vitreous LaAlO₃, reaction Al-O + H2O → Al-OH + H-O of one molecule with one Al-O bond, after reaction, typical Al–O bond of 1.75 Å (attacked Al: 4 O, leaving O: 2 Al, 2 La at 85°, 121°, 126° to the bond) by r2SCAN+rVV10 (remark: a learned potential made the glass; other bonds change too) => net Bader charge of the aluminum atom under attack 2.48 e, leaving O Bader charge -1.38 e, AIM charge on the oxygen atom from the reactant molecule -1.52 e, Bader charge on the transferred H atom 0.56 e
alpha-Al₂O₃, La–Y complex (La_Al–Y_Al), charge -1, spin 1/2, about C1 symmetry, nucleus: Al with 6 O at 1.80 to 1.99 Å, 4.72 Å from the atom with the most spin by PBEsol on HSE06 geometries => ²⁷Al quadrupolar coupling constant -5.31 MHz, atomic spin population (Voronoi partitioning) 0.010 electrons
reaction Ir(CH2CHCHCH2)(Cp)* + O* → Ir(cyclo[CCHCHCHCH])(CH2CHCHCH2)* + OH* on Ir(111) precovered with 7.4 O per nm², in-plane cell area 1.61 nm² by r2SCAN+rVV10//rev-vdW-DF2 (remark: the same calculation in rev-vdW-DF2 missed its lab check on clean surfaces' barriers; the clean surface's cell may differ in width) => transition-state energy relative to that on the clean surface, both referenced to the gas phase 0.55 eV
β-Ga₂O₃, C–Si complex (C_O–Si_Ga), charge 0, spin 1/2, on the Ga site with 4 O at a mean 1.84 Å and the O site with 3 Ga at a mean 1.87 Å, about C1 symmetry, nucleus: Ga with 1 C at 1.94 Å and 5 O at 1.98 to 2.20 Å, 1.94 Å from the atom with the most spin by DD-PBE0 on HSE06 geometries (remark: the isotropic part lacks core polarization) => isotropic hf interaction constant a of ⁶⁹Ga -200 MHz, axial hyperfine coupling constant b of ⁶⁹Ga (with A∥ = a + 2b) 4.86 MHz
monoclinic ZrO2 [P21/c], Ge on Zr's site next to Nb on Zr's site, charge +1 by r2SCAN (remark: such values missed their lab check, which had only other elements) => initial-state ΔEB(Zr 3d), defective minus perfect crystal, for a single atom 3.1 Å from the defect centre (lower signed value of 2 site types there) 0.07 eV, initial-state ΔEB(Zr 3d) w.r.t. perfect crystal (one atom at r = 3.1 Å from defect center, higher-valued of 2 site types at this r) 0.45 eV, initial-state Zr 3d BE shift vs. pristine bulk (one atom, 4.4 Å from defect center) 0.08 eV
Ge-O bond cleavage of Ge(OH)F₂-OSiH₃ (model of SiGe oxide) by H₂O₂ in water, O-O bond of the H₂O₂ preserved, microsolvated by 3 extra waters, 1 mol/L etchant, associative route by PBE0-D3(BJ)/SMD//B3LYP-D4 (remark: this method missed its lab check) => ΔG(INT4) vs. separated reactants (adduct, 25 °C) 25.1 kJ/mol, G_rel of the 5th TS (Ge-O bond scission, T = 25 °C, referenced to separated reactants) 37.0 kJ/mol, ΔG of the product complex vs. separated reactants (25 °C) 18.7 kJ/mol
wurtzite AlN [P63mc], Mg on Al's site next to Si on Al's site, charge +1, C1 symmetry by r2SCAN => ⟨d(Si–N)⟩ over 4 N neighbors of the defect Si 1.772 angstrom, total spin magnetic moment 1 μ_B
cubic W [Pm3̄n], substitutional Re dopant (Re_W), most stable of the symmetry-inequivalent sites by r2SCAN (remark: not checked against measurements) => solution energy of Re relative to bulk Re -0.30 eV
hydrogenated a-C containing 36 atom % H (C₉₆H₅₄ supercell), reaction C=C + HCl → C(Cl)-CH of one molecule with one C=C bond, at one 1.34 Å bond picked for a low transition state, with the attacked C bonded to 3 C, and the double bond's other C to 1 H and 2 C at angles of 119° and 126° to the bond, in the product by r2SCAN+rVV10 (remark: the glass is a bond-switching model) => net Bader charge of the carbon atom under attack 0.12 e, Bader charge, other C of the double bond 0.03 e, AIM charge on the chlorine atom from the reactant molecule -0.33 e, Bader charge on the transferred H atom 0.00 e
MoSi₂(110)/TaN(111)/MoSi₂(110) trilayer (C11b MoSi₂, 7 atomic layers of N-terminated rock-salt TaN), bottom-to-top order, 3:7:3 commensurate interface supercell (surface cells per layer), max. strain 3.3%, layer-to-layer twist of close-packed rows 19°, then 19° by LAK + Landauer transport (remark: the same calculation in r2SCAN missed its lab check on sharp joins of pure metals; an idealized interface; a layer is distorted or partly rebuilt; sensitive to the cell, as the crystal has few channels; tunneling, so only an order of magnitude) => resistance-area product 1830 fΩ m², mean electron reflectance 99.5 %, area-normalized Landauer conductance 0.0005439 ×10¹⁵ S/m²
substitutional aluminum at the Hf site in the 180° polarization domain wall lying on (010) in Pca2_1 Hf₀.₅Zr₀.₅O₂, tetragonal pattern maintained, polar layers aligned, layer-by-layer cation ordering along c, -1% biaxial strain orthogonal to the polar axis, defect charge q = -1, located at (0, 0, 0) of the non-polar parent cell, one defect per 53 Å² of wall, oxygen staying within its cation tetrahedron as the wall moves by r2SCAN+rVV10 (remark: not checked against measurements; the wall slides freely from some places; uncorrected for its images' field, which can attract the wall) => largest overall uphill energy for the domain wall to get past the defect, easier of the two directions 0.461 eV, maximum cumulative energy rise as the domain wall passes the defect, harder direction 0.461 eV
GaN(10-10), with one NH2 on each top Ga and one H on each top N, reaction N-H* + WF6 → N-WF5* + HF (first ligand exchange), 0.99 nm² cell by r2SCAN+rVV10 (remark: other bonds change too) => change in outward dipole moment per cell from the initial surface to the transition state -1.08 e Å, post-reaction HOMO level of the slab relative to E_vac (any gaseous by-product removed) -7.06 eV, slab LUMO energy relative to vacuum after the reaction step (any gaseous product removed) -4.47 eV, net change over the step in the simulation cell's out-of-plane dipole (positive outwards, initial surface to final surface, any gas-phase product removed) -1.08 e Å